We ran PBEsol on Cu at the Σ19 (331) symmetric tilt boundary about the [1$\bar{1}$0] axis in fcc Al (solute coverage of one atom per 0.87 nm²) (remark: the same calculation in r2SCAN missed its lab check) and found that its solute segregation energy to the lowest-energy site from a substitutional site in bulk Al (negative if bound) is -0.40 eV.